formula  space group  system  functional  remark  result
amorphous Ga-Zn oxide (Ga:Zn = 1:2)  -  O atom (bonded to 1 Ga and 2 Zn; 2.92 Å from the defect) at an O vacancy holding one H (charge +1; as H on metal; the missing O was bonded to 1 Ga and 2 Zn; nearest metals Ga at 1.8 Å, Zn at 1.9 Å, Zn at 2.6 Å, Zn at 3.4 Å and Ga at 3.4 Å)  LAK on r²SCAN geometries  such values missed their lab check; a learned potential made the glass  oxygen-17 quadrupolar coupling C_Q 4.89 MHz
β-Si₃N₄(0001) (NH₂: 6.0 nm⁻², NH: 6.0 nm⁻²)  -  band of the bend of NH bonded to two Si (the higher in wavenumber of 2 such; 2 modes per cell) at the reacting site before the step N-H* + MoCl5 → N-MoCl4* + HCl, 1.5 nm² per periodic cell  PBEsol  not checked against measurements; rough, from few k-points  infrared intensity per cell, sum of the two in-plane polarizations 480 km/mol
SiCl₂F* → SiClF* + Cl* on the Si-terminated Mo₅Si₃(110) surface  -  -  RPBE//rev-vdW-DF2  not checked against measurements  energy of reaction with all species adsorbed separately -0.71 eV
α-Al₂O₃  No. 167  carbon substituting for aluminum adjacent to germanium substituting for aluminum, charge +1, spin 1/2, about C3 symmetry, nucleus: Ge with 6 O at 1.85 to 1.93 Å, part of the defect, 3.6 Å from the atom with the most spin  PBEsol on HSE06 geometries  the isotropic part lacks core polarization  a_iso(⁷³Ge) -1.13 MHz; ⁷³Ge anisotropic hf coupling A_aniso (A∥ = A_iso + 2A_aniso) -0.05 MHz